{"compound": "In3Al2As5", "space_group": "I-4m2", "system": "Ge substituting for In (site 2 of 2), 1 in 9", "method": "DFT-r2SCAN", "unit-cell parameter a [Å]": 4.181, "length of lattice vector c [Å]": 29.74, "mean distance between the dopant and its 4 nearest neighbours [Å]": 2.526, "volume change per atom [%]": -0.428}
{"compound": "trigonal WTiSi₂C₄", "space_group": "P3m1, No. 156", "method": "DFT-PBEsol", "mean density of states in a window of roughly ±0.4 eV centred on EF [states/eV per atom]": 0.268}
{"compound": "monoclinic BaScAuSe₃", "space_group": "P2₁/m, No. 11", "method": "PET-MAD-S 1.6 (machine-learned potential)", "mean atomic volume [Å3/atom]": 26}
{"compound": "orthorhombic Cd₂OS", "space_group": "Pnma, No. 62", "system": "neutral interstitial cadmium, 32-atom supercell", "method": "DFT-r2SCAN", "greatest distance moved by any host atom [Å]": 2.450}
{"compound": "hexagonal RuIr₂Co₉", "space_group": "P6̄m2, No. 187", "method": "DFT-PBEsol", "bulk modulus [GPa]": 253}
{"compound": "Sr2ScSbO6", "space_group": "C2/m", "system": "Bi substituting for Sb, 1 in 4", "method": "DFT-r2SCAN", "remark": "doubtful", "substitutional energy [eV]": 3.1}
{"compound": "trigonal Sr₂OsO₆", "space_group": "P3̄, No. 147", "system": "scandium-on-strontium substitution, 1/6 substitution", "method": "DFT-r2SCAN", "substitutional energy [eV]": -0.9}
{"compound": "rhombohedral UPt", "space_group": "R3̄m, No. 166", "system": "(112̄0)-oriented surface, 7.1 Å thin film", "method": "PBEsol+SOC", "net magnetization [μB per atom]": 0.7}